When CdHgZnTe$_3$ in P3m1, No. 156 is calculated with PET-OMat-S (machine-learned potential), the enthalpy of formation is -0.3 eV per atom. We ran PBE on Cs2Mn3N2Se in P6/mmm (remark: not the ground state) and found that its density of states within about 0.2 eV of the Fermi energy is 0.472 states/eV per atom and its degree of spin polarisation around E$_F$ is -47.26 %. When HfZrNb$_2$N$_4$ in Pmm2, No. 25 is calculated with SCAN (remark: doubtful: it includes the strain energy of another functional's geometry), the enthalpy of formation is -1.5 eV per atom. We ran LDA on berthierite (FeSb2S4) in Pnma (at 8 GPa) (remark: doubtful: the gap is so narrow that the bands may be crossed or inverted) and found that its calculated direct gap E$_g$,dir is 0.224 eV.